r²SCAN gives an O atom (bonded to 2 In, 1 Ga and 1 Zn; 3.12 Å from the defect) at interstitial H (charge +1; as a hydroxyl; nearest metals In at 2.5 Å, In at 2.5 Å, In at 2.6 Å, In at 3.1 Å and Ga at 3.3 Å) in amorphous In-Ga-Zn oxide (In:Ga:Zn = 3:2:1) (remark: not checked against measurements; a learned potential made the glass; without the cell's charged background, about 0.2 eV higher per unit of positive charge; with the core hole its sign may differ) an initial-state contribution to the O 1s binding energy shift from the average over O atoms in the defect-free film of 0.35 eV and an initial-state O 1s core-level binding energy shift relative to the same atom in the defect-free structure of 0.06 eV. r²SCAN predicts that an O atom (bonded to 2 Ga and 1 Zn; to 3 Ga without the defect; 3.20 Å from the defect) at an O vacancy with one H 3.9 Å away (charge -1; as H on metal; the missing O was bonded to 1 In, 2 Ga and 1 Zn; the metals nearest to the vacant site are Zn at 1.5 Å, Ga at 1.8 Å, Ga at 2.1 Å, Zn at 2.6 Å and In at 3.6 Å) in a-In–Ga–Zn–O with cation ratio In:Ga:Zn = 2:3:1 (remark: not checked against measurements; a learned potential made the glass; metals trap two of the electrons, and in HSE06 such forms are almost never as stable as charge +1; without the cell's charged background, about 0.2 eV higher per unit of positive charge; with the core hole its sign may differ) has an initial-state contribution to the O 1s binding energy shift from the average over O atoms in the defect-free film of -0.62 eV and an initial-state O 1s core-level binding energy shift relative to the same atom in the defect-free structure of -0.58 eV. r²SCAN gives an O atom (neighbours Ga at 1.92 Å (which has 5 O), In at 2.06 Å (5 O), In at 2.19 Å (5 O); 2.34 Å from the defect) at interstitial H (charge -1; as H on metal; nearest metals Zn at 1.6 Å, In at 1.9 Å, Zn at 2.4 Å, Zn at 2.5 Å and Ga at 2.9 Å) in a-In–Ga–Zn–O with cation ratio In:Ga:Zn = 2:1:3 (remark: not checked against measurements; a learned potential made the glass; usually not the lowest form at this charge; without the cell's charged background, about 0.2 eV higher per unit of positive charge; with the core hole its sign may differ) an initial-state contribution to the O 1s binding energy shift from the average over O atoms in the defect-free film of -0.89 eV and an initial-state O 1s core-level binding energy shift relative to the same atom in the defect-free structure of -0.54 eV. r²SCAN predicts that an O atom (bonded to 3 Ga; 2.91 Å from the defect) at an O vacancy holding one H (charge -1; as H on metal; the missing O was bonded to 3 Ga; nearest metals Ga at 1.5 Å, Ga at 1.5 Å, Ga at 1.8 Å, Ga at 3.3 Å and Ga at 3.5 Å) in amorphous Ga-Zn-O with Ga:Zn = 5:1 (remark: not checked against measurements; a learned potential made the glass; metals trap two of the electrons; without the cell's charged background, about 0.2 eV higher per unit of positive charge; with the core hole its sign may differ) has an initial-state contribution to the O 1s binding energy shift from the average over O atoms in the defect-free film of -0.29 eV and an initial-state O 1s core-level binding energy shift relative to the same atom in the defect-free structure of -0.20 eV.